Computed values

[SevenNet-l3i5+D3(BJ) (machine-learned potential)] marcasite-type ruthenium diarsenide (Pnnm, no. 58), biaxially strained by +1% in the (001) plane: lowest zone-center optical phonon frequency (negative if imaginary) = 84.17 1/cm
[SevenNet-l3i5+D3(BJ) (machine-learned potential)] Cs2CdZnO3 (Pc), +2% biaxial strain in the (100) plane: volume = 19.6 Å3/atom
[DFT (PBE)] PdCuCo4 (P4/mmm): density ρ = 7.497 g cm⁻³, average nearest-neighbor distance = 2.374 Å, lattice parameter along the a axis = 4.146 Å, c-axis lattice parameter = 5.228 Å, average distance from the Co site to its 10 nearest neighbors = 2.677 Å
[AM05] Mg1 Se2 Te2 Zn3 (P3m1, no. 156), biaxially strained by +0.8% in the (0001) plane: m_h* (harmonic average over directions) = 0.331 m_0, strain energy = 0.966 meV/atom, mean in-plane normal stress in the tension-positive convention = 0.717 GPa